Calculations on the (100) surface of Ni3Fe (P4/nmm) (7.3 Å film) with BLYP yield a computed energy gap of 0.00 eV.

With SCAN+rVV10, we obtain for the IrIn3 (010) surface (Pnma, orthorhombic) (12.5 Å thin film) a density of states N(E) averaged over approximately EF ± 0.2 eV of 0.593 states/eV per atom.

With OFR2, we obtain for LaFeSn3 (I4mm, tetragonal) a density of states N(E) averaged over approximately EF ± 0.4 eV of 0.616 states/eV per atom.

With HISS, we obtain for YNi2Zn (Pmma, orthorhombic) a density of states N(E) averaged over approximately EF ± 0.4 eV of 0.465 states/eV per atom.

With PBEsol, we obtain for Mn incorporated on the Pt sublattice (MnPt) in PtN2 (platinum pernitride) (Pa-3, cubic) (site fraction 1/16) a cell spin magnetic moment of 3 μB and a highest spin magnetic moment among all atomic sites of 2.770 μB.

Calculations on the RuTlF6 (11-20) surface (R-3m, rhombohedral) (7.7 Å thin film) with PBEsol yield an ionization potential of 7.75 eV.

Calculations on Ag substituting for Hg in Cd5HgS4Se2 (P3m1) (1 in 4) with HSE06 (remark: doubtful: a missing or small moment may come from starting with too little spin, or none) yield a computed maximum gap around the Fermi energy of 1.247 eV, a cell spin magnetic moment of 0.000 μB and a highest spin magnetic moment among all atomic sites of 0.000 μB.

Calculations on the (001) surface of Ir2NiGe4 (C2/m) (11.1 Å film) with r2SCAN yield a surface energy γ of 1.42 J/m^2.

Calculations on Fe4As4TeSe3 (P1) with r2SCAN yield a V/N of 16.4 Å^3/atom.

Calculations on the (010) facet of NbO2 (niobium dioxide) (P-1, triclinic) (8.6 Å thin film) with PBEsol yield a density of states N(E) averaged over approximately EF ± 0.2 eV of 0.262 states/eV per atom.

Calculations on MoAl5 (C2/c, monoclinic) with r2SCAN+D3(BJ)-ATM yield a density of states N(E) averaged over approximately EF ± 0.4 eV of 0.244 states/eV per atom.

Calculations on Mg3IrAu2 (P4/mmm) with optB86b-vdW (remark: doubtful: it includes the strain energy of another functional's geometry) yield an E_f of -0.53 eV/atom.

With PBEsol, we obtain for In3AsSb2 (C2/m) a density of states N(E) averaged over approximately EF ± 0.4 eV of 0.369 states/eV per atom.

Calculations on O incorporated on the S sublattice (OS) (5-fold site) in Sc3S4 (P-1, triclinic) (site fraction 1/16) with rMS-RPBEl (remark: doubtful: it includes the strain energy of another functional's geometry) yield an energy of substitution of -1.01 eV.

Calculations on Sb incorporated on the Bi sublattice (SbBi) in LaNiBi (P63/mmc, hexagonal) (site fraction 1/12) with rVV10 (remark: doubtful: it includes the strain energy of another functional's geometry) yield an energy of substitution of -0.70 eV.

Calculations on a neutral Al vacancy (site 4 of 5) in InAl5As5Sb (Cm) (36-atom cell) with LDA (remark: doubtful) yield a cell spin magnetic moment of 0.009 μB and a highest spin magnetic moment among all atomic sites of 0.001 μB.

Calculations on Hf6Zr2CN7 (Pmmm, orthorhombic) with LDA yield a density of states N(E) averaged over approximately EF ± 0.4 eV of 0.271 states/eV per atom.

With SCAN+rVV10, we obtain for the (100) surface of CaPtGe (Imm2) (10.8 Å film) (remark: doubtful: it includes the strain energy of another functional's geometry) a surface energy γ of 1.38 J/m^2.

Calculations on the BaAu2InSn (110) surface (P4/nmm, tetragonal) (4.9 Å thin film) with WC yield a work function φ of 3.12 eV.

Calculations on the Cd4ZnSeTe4 (100) surface (I-4m2, tetragonal) (9.0 Å thin film) with optPBE-vdW yield an electron affinity of 4.19 eV.

With DD-r2SCANH, we obtain for SO3 (sulfur trioxide) (P21/c, monoclinic) a computed maximum gap around the Fermi energy of 9.997 eV and a computed highest occupied to lowest unoccupied eigenvalue gap of 9.997 eV.

Calculations on Pd8ZnIn2 (C2/m, monoclinic) with r2SCAN yield a shortest interatomic distance of 2.613 angstrom.

Calculations on AsNbO4 (P21, monoclinic) with HISS yield a computed maximum gap around the Fermi energy of 4.721 eV and a computed highest occupied to lowest unoccupied eigenvalue gap of 4.721 eV.

Calculations on K2AuP (Cmcm) with AM05 yield a computed maximum gap around the Fermi energy of 0.898 eV and a computed highest occupied to lowest unoccupied eigenvalue gap of 0.898 eV.

With HSE06, we obtain for a neutral Cd vacancy in a sheet of CdI2 (36-atom cell) an ionization potential of 6.92 eV.

Calculations on Ag5Cu3 (Pmm2, orthorhombic) with r2SCAN yield a V/N of 15.2 Å^3/atom.

Calculations on Sn7SiC4Ge4 (Cm, monoclinic) with PBEsol yield a V/N of 20.5 Å^3/atom.

With SG4, we obtain for Ag2SnSi3As6 (P1, triclinic) (remark: doubtful: it includes the strain energy of another functional's geometry) an E_f of 0.06 eV/atom.

Calculations on V2Fe3Pt3 (Pmmm, orthorhombic) with PBEsol (remark: doubtful) yield a density of states N(E) averaged over approximately EF ± 0.4 eV of 0.761 states/eV per atom, a spin polarisation in the vicinity of the Fermi level of -56.87 % and a highest spin magnetic moment among all atomic sites of 2.559 μB.

With LDA, we obtain for CaTlBr3 (P21/m) (remark: doubtful) a hole conductivity effective mass (directional harmonic mean) of 0.890 m0.

Calculations on Li2TlBiCl6 (R-3, rhombohedral) with HSE06 yield a cell parameter a of 6.668 angstrom and a lattice parameter c of 23.25 angstrom.

Calculations on Zr incorporated on the In sublattice (ZrIn) (next to 2 S and 2 Se) in AgIn5S4Se4 (P-42m, tetragonal) (site fraction 1/10) with PBEsol yield an energy of substitution of -1.05 eV.